{"formula": "gallium mononitride", "case": "defect pair of a nitrogen self-interstitial and silicon substituting for gallium, charge +1, spin 1/2, about Cs symmetry, nucleus: Ga with 4 N at 1.93 to 1.95 Å, 4.55 Å from the atom with the most spin, mean of 2 alike", "xc": "PBEsol on HSE06 geometries", "remark": "the isotropic part lacks core polarization", "Fermi contact term for ⁶⁹Ga [MHz]": 10.1, "anisotropic part (A∥ − a_iso)/2 of the ⁶⁹Ga hyperfine interaction [MHz]": 1.92}